Simulation summary

r²SCAN run on rock-salt SrTe(110), 11.9 Å slab finished: surface formation energy = 0.66 J/m2